Simulation summary

ordered Na<sub>0.5</sub>Li<sub>1.5</sub>CO<sub>3</sub> (C2/m, monoclinic) was studied in DFT-PBEsol (remark: doubtful: the cell and its end members may not have kept one structure), where its energy relative to the composition-weighted average of Na<sub>2</sub>CO<sub>3</sub> and Li<sub>2</sub>CO<sub>3</sub> in their C2/m forms equals 36.70 meV atom⁻¹.